{"compound": "gaseous BiH2(NCO)", "method": "PBE0-D3(BJ)", "d(Bi-H), centre to ligand [Å]": 1.788, "d(Bi-N), centre to ligand [Å]": 2.141, "intrinsic atomic orbital charge on the central Bi [e]": 0.69, "Bader partial charge on the Bi centre [e]": 1.18}
{"compound": "ScAl3", "space_group": "Pm-3m", "system": "V_Sc", "method": "r2SCAN + transition-state theory with r2SCAN vibrations", "remark": "this method missed its lab check on diffusion in compounds; a lower path may exist", "log10 of the defect diffusion coefficient in cm²/s at 300 °C": -32.9}
{"compound": "CaF2-type CoSi2", "system": "diffusion of interstitial O, path: the lowest for long-range travel", "method": "RPBE", "remark": "not checked against measurements", "barrier height for migration [eV]": 0.89, "pressure derivative of the migration barrier, dE_m/dP [Å^3]": 0.1, "strain derivative of the migration barrier for biaxial strain in the (001) plane (tensile positive), minimum over orientations [meV/%]": -15, "maximum ∂E_m/∂ε_biax over orientations, (001) plane, tensile strain positive [meV/%]": 28, "minimum strain derivative of the migration barrier over orientations, uniaxial stress along [100] (tensile strain positive) [meV/%]": -18, "max. dE_m/dε over orientations (uniaxial stress ∥ [100], tensile ε > 0) [meV/%]": 8}
{"compound": "free-standing 1T-HfS2 monolayer with Ni at the Hf site", "method": "HSE06", "remark": "the spin is unsure; such sites, shapes and spins missed their lab check", "total spin moment, charge state 0 [μ_B]": 2}
{"compound": "the reaction CH3NC(CH3)NCH2O* + O* → CH3NC(CH3)NCHO* + OH* on Cu(111)", "method": "harmonic transition-state theory on optB88-vdW//rev-vdW-DF2", "remark": "the same calculation in rev-vdW-DF2 missed its lab check on barriers", "log10 of the forward reaction rate per site in s⁻¹ at unit coverages and 200 °C": 5.2, "log10 of the forward reaction rate per site in s⁻¹ at unit coverages and 300 °C": 6.6, "log10 of the forward reaction rate per site in s⁻¹ at unit coverages and 400 °C": 7.5, "300 °C reverse rate constant per site at unit coverages, log10(k/s⁻¹)": -2.1}
{"compound": "single Li atom on free-standing graphene with a C monovacancy whose 3 edge atoms are substituted by N", "system": "at its adsorption site", "method": "r2SCAN+rVV10", "net Bader charge of Li [e]": 0.88, "Li magnetic moment (Hirshfeld) [μ_B]": 0.00, "total magnetic moment [μ_B]": 0, "closest Li–N distance [Å]": 1.82}
{"compound": "the gas-phase dissociation guan⁺ (rearranged) → (CH3)2NCNCH(CH3)2⁺ + NiPr", "system": "parent molecule: the neutral radical of the N,N'-diisopropyl-2-dimethylamidoguanidinato ligand", "method": "ωB97M-V//ωB97X-D3(BJ)", "remark": "not checked against measurements", "ΔE of dissociation at 0 K [eV]": 3.23}
{"compound": "amorphous HfO2 on amorphous InGaZnO4", "system": "Hf atom (bonded to 7 O at 2.08 to 2.33 Å; 5.7 Å into the amorphous HfO2 from the interface) in a stack", "method": "HSE06", "remark": "one small model of the interface", "ground-state IAO charge of Hf [e]": 1.60}
{"compound": "wurtzite-type GaN with calcium substituted on 25% and silicon on 25% of the cation sites", "system": "fully relaxed, single Ga24Ca12Si12N48 SQS", "method": "r2SCAN+rVV10", "remark": "not checked against measurements", "thickness coupling coefficient kt² [%]": 5.5}
{"compound": "N2O* dissociation to NO* and N* on the Ru(0001) surface with 1.9 preadsorbed EtCp ligands per nm²", "system": "in-plane cell area 1.59 nm²", "method": "rev-vdW-DF2", "remark": "not checked against measurements", "reaction energy at infinite separation of the adsorbed species [eV]": -1.89}
{"compound": "[AuCl2]− in water", "system": "linear structure, 2S + 1 = 1", "method": "ωB97M-V/SMD//B3LYP-D4 with no outer waters", "IAO-derived charge on the gold atom [e]": 0.37, "IAO charge per coordinated Cl (avg.) [e]": -0.69}
{"compound": "initially bare Ni(111), after adsorbing 14.4 H per nm²", "system": "reaction H(g) → H(surface), 0.62 nm² cell", "method": "rev-vdW-DF2//r2SCAN+rVV10", "remark": "r2SCAN+rVV10 missed its lab check; its electronic state is in doubt", "cumulative average reaction energy up to this coverage, starting from zero [eV]": -2.95}
{"compound": "amorphous In-Ga-Zn-O (In:Ga:Zn = 1:1:2)", "system": "O atom (bonded to 1 In and 3 Zn; 2.62 Å from the defect) at an O vacancy (charge 0; the missing O was bonded to 2 In and 2 Zn; nearest metals Zn at 1.7 Å, In at 1.8 Å, In at 2.5 Å, Zn at 2.6 Å and Zn at 3.5 Å)", "method": "HSE06 on r2SCAN geometries", "remark": "such values missed their lab check; a learned potential made the glass", "¹⁷O quadrupolar coupling constant C_Q [MHz]": -2.01}
{"compound": "glassy phosphosilicate network of composition Si32P4O74 with 0.125 P atoms per Si", "system": "one CH4 molecule, at the bottleneck of one simulation cell, within a ring of 7 Si, 2 P and 9 O, centered 1.8 Å from the nearest atom of the unperturbed glass, shortest contact H···O 2.02 Å", "method": "r2SCAN on r2SCAN+rVV10 geometries", "remark": "not checked against measurements; the glass is a bond-switching model", "activation energy for permeation, from the gas phase to the top of the easiest path through the glass [eV]": 1.95, "diffusion activation energy E_D (maximum along the most favourable pathway through the glass, measured from the most stable site) [eV]": 1.99}
{"compound": "amorphous SiO2 surface with an OH density of 4.1 nm⁻²", "system": "W(CO)6 adsorbed on a full inhibitor layer of (dimethylamino)trimethylsilane (bound by SiMe3(NMe2) + H* → SiC3H9* + C2H7N; 2.8 per nm²), lateral cell area 1.45 nm², under 10 Pa of gas", "method": "transition-state theory on r2SCAN+rVV10", "remark": "not checked against measurements; one patch of a glass that a learned potential made; the slab has a lower form; with estimated vibrations", "log10 of the equilibrium site occupancy (fraction of sites) by the intact molecule at 250 °C, neglecting reactions": -8.2}
{"compound": "isolated neutral N–Mn atom pair", "system": "lowest-energy electronic state found", "method": "scalar-relativistic r2SCAN", "HOMO level at 0.125 Å separation [eV]": -3.85, "HOMO level at 0.15 Å separation [eV]": -3.79, "HOMO level at 0.2 Å separation [eV]": -3.71, "HOMO level at 0.25 Å separation [eV]": -3.80, "HOMO level at 0.3 Å separation [eV]": -3.91, "HOMO level at 0.35 Å separation [eV]": -3.96}
{"compound": "amorphous InGaZnO4 of low density (4.75 g/cm³)", "system": "Zn atom (neighbours O at 1.91, 1.93, 2.00 and 2.02 Å; nearest metal Ga at 2.75 Å; 4.55 Å from the defect) at an O vacancy (charge +1; the missing O was bonded to 2 In and 1 Ga; nearest metals Ga at 1.8 Å, In at 2.1 Å, Zn at 3.3 Å, In at 3.5 Å and In at 3.7 Å)", "method": "HSE06 on r2SCAN geometries", "remark": "a learned potential made the glass; this form is never the stable one in HSE06", "integrated s spin density within the atom's PAW sphere [electrons]": 0.004, "p-electron spin moment of the atom within its PAW sphere [electrons]": 0.004, "d-projected spin population within the atomic PAW sphere [electrons]": 0.003}
{"compound": "the reaction cyclo[CH(SiH)CHCHCHCH]* → (Cp)* + SiH* on Si-terminated MnP-type RhSi(011) (axes b < a < c)", "method": "rev-vdW-DF2", "Si–C distance in the transition state, breaking bond [Å]": 2.21, "absolute value of the transition-state imaginary frequency, frozen slab [cm^-1]": 108, "net atomic Bader charges summed over the adsorbate in the transition state [e]": -0.46, "zero-point energy correction to the forward activation energy [eV]": -0.05}
{"compound": "gaseous ScCl2⁻", "system": "singlet, anion of: scandium dichloride", "method": "ωB97X-D3(BJ)", "ω_1 (harmonic, 4 modes in ascending order) [cm^-1]": 25, "ω_2 (harmonic, 4 modes in ascending order) [cm^-1]": 29, "ω_3 (harmonic, 4 modes in ascending order) [cm^-1]": 264, "ω_4 (harmonic, 4 modes in ascending order) [cm^-1]": 398}
{"compound": "gaseous CMe2", "system": "name: dimethylcarbon", "method": "ωB97M-V//ωB97X-D3(BJ)", "remark": "a ground state's spin is unsure", "E(cation, optimized) − E(cation, neutral geometry) [eV]": -0.74}
{"compound": "amorphous Al2O3 surface with an OH density of 7.2 nm⁻²", "system": "trimethylaluminium adsorbed on a full inhibitor layer of bis(dimethylamino)dimethylsilane (bound by SiMe2(NMe2)2 + H* → SiC4H12N* + C2H7N; 1.8 per nm²), A = 1.11 nm² per cell", "method": "transition-state theory on rev-vdW-DF2//r2SCAN+rVV10", "remark": "not checked against measurements; one patch of a glass that a learned potential made; the slab has a lower form; with estimated vibrations", "Arrhenius E_des for intact molecular desorption at 250 °C [eV]": 1.44, "log10 of the molecular desorption rate constant in s⁻¹ at 150 °C": 2.6, "log10 of the molecular desorption rate constant in s⁻¹ at 250 °C": 5.9, "log10 of the molecular desorption rate constant in s⁻¹ at 350 °C": 8.2}
{"compound": "InNi2La", "space_group": "Pmma", "system": "r2SCAN-relaxed structure, b < a < c", "method": "r2SCAN with spin–orbit coupling + Boltzmann transport with a constant relaxation time", "remark": "the same calculation in r2SCAN missed its lab check on Hall coefficients for a constant mean free path", "ordinary low-field Hall coefficient R_H for B ∥ a at 295 K (negative for electrons) [×10⁻¹⁰ m³/C]": 2.07, "low-field Hall coefficient R_0 for H ∥ b at T = 295 K [×10⁻¹⁰ m³/C]": -6.17, "ordinary weak-field Hall coefficient at 295 K with the field along the c axis (negative for electron-like carriers) [×10⁻¹⁰ m³/C]": -0.054, "direction-averaged ordinary low-field Hall coefficient R_H at 295 K (negative for electrons) [×10⁻¹⁰ m³/C]": -1.38}
{"compound": "monoclinic HfO2", "system": "Ba_Hf, overall spin moment 1 μB when the defect charge is -1, 0 μB when it is -2", "method": "r2SCAN", "remark": "one charge is never the lowest (negative U); this method missed its lab check", "trap level E_t − E_v (−/2−) [eV]": 0.89, "trap depth E_c − E_t (−/2−) [eV]": 3.70}
{"compound": "the gas-phase dissociative electron attachment e⁻ + CHCl2I → CCl2I + H⁻", "method": "ωB97M-V//ωB97X-D3(BJ)", "remark": "not checked against measurements", "minimum energy thermochemically required for the reaction at 0 K [eV]": 3.15}
{"compound": "amorphous Ga-Zn-O with Ga:Zn = 1:1", "system": "Zn atom (neighbours O at 1.89, 1.90, 1.95 and 2.34 Å; nearest metal Zn at 3.05 Å; 4.89 Å from the defect) at an O vacancy (charge +1; the missing O was bonded to 2 Ga and 2 Zn; nearest metals Zn at 1.9 Å, Ga at 2.0 Å, Ga at 2.5 Å, Zn at 2.6 Å and Zn at 3.1 Å)", "method": "LAK on r2SCAN geometries", "remark": "a learned potential made the glass; this form is never the stable one in HSE06", "integrated s spin density within the atom's PAW sphere [electrons]": 0.003, "p-electron spin moment of the atom within its PAW sphere [electrons]": 0.003, "d-projected spin population within the atomic PAW sphere [electrons]": 0.001}
{"compound": "alpha-Ga2O3", "space_group": "R-3c", "system": "As on Ga's site", "method": "r2SCAN with HSE06 band edges", "remark": "such peaks were too low in GaN", "vertical emission energy for radiative hole capture by the 0 state [eV]": 2.01}
{"compound": "amorphous In-Ga-Zn-O (In:Ga:Zn = 3:1:2)", "system": "O atom (bonded to 3 In and 1 Zn at 1.91 to 2.27 Å), pristine structure from quench run 2", "method": "r2SCAN", "remark": "such values missed their lab check; a learned potential made the glass", "¹⁷O quadrupolar coupling constant C_Q [MHz]": 2.44, "η (EFG)": 0.30}
{"compound": "α-YAl3", "system": "after r2SCAN structural relaxation", "method": "PBEsol", "specific Sharvin conductance, (0001) plane [×10¹⁵ S/m²]": 0.566, "specific Sharvin conductance, (10-10) plane [×10¹⁵ S/m²]": 0.308, "specific Sharvin conductance, (11-20) plane [×10¹⁵ S/m²]": 0.316, "specific Sharvin conductance, (10-11) plane [×10¹⁵ S/m²]": 0.485}
{"compound": "bare MnP-type PdSi(010) with an atomically flat surface", "system": "(1×1) surface cell", "method": "r2SCAN", "Δd_12/d_12 [%]": -8.8}
{"compound": "the reaction IrO(Cp)* → Ir(Cp)* + O* on Ir(211)", "method": "harmonic transition-state theory on r2SCAN+rVV10//rev-vdW-DF2", "remark": "the same calculation in rev-vdW-DF2 missed its lab check on barriers", "base-10 logarithm of the forward reaction rate constant in s⁻¹ at 200 °C": 8.7, "base-10 logarithm of the forward reaction rate constant in s⁻¹ at 300 °C": 9.4, "base-10 logarithm of the forward reaction rate constant in s⁻¹ at 400 °C": 9.9, "300 °C reverse rate constant per site at unit coverages, log10(k/s⁻¹)": 1.4}
{"compound": "β-Si3N4(0001) with 6.0 OH and 6.0 NH per nm²", "system": "reaction O-H* + Mo(NMe2)4 → O-Mo(NMe2)3* + HNMe2 (Mo(NMe2)4 = tetrakis(dimethylamido)molybdenum), 1.50 nm² cell", "method": "rev-vdW-DF2//r2SCAN+rVV10", "remark": "r2SCAN+rVV10 missed its lab check on barriers; from a constrained structure, not a true saddle; the slab has a lower form", "transition-state energy relative to the adsorbed state [eV]": 0.62, "transition-state level, with the zero of energy at the separated reactants [eV]": -0.18}
{"compound": "polar Pca2₁ phase of Hf0.5Zr0.5O2 with 3.12 cat.% Ca and compensating vacancies on 1.56% of O sites", "system": "(001) epitaxial film, biaxial strain of 0%, alloy modelled by one Zr16Hf15CaO63 SQS, spatially uniform switching where the spacer layers turn polar and the polar layers turn into spacers", "method": "LDA", "remark": "not checked against measurements", "energy barrier for polarization reversal [meV per formula unit]": 52.4, "reaction energy of polarization switching, E_final − E_initial, without dopant rearrangement [meV per formula unit]": 19.4, "spontaneous polarization P_s (half the switched charge along c) [μC/cm2]": 52.0}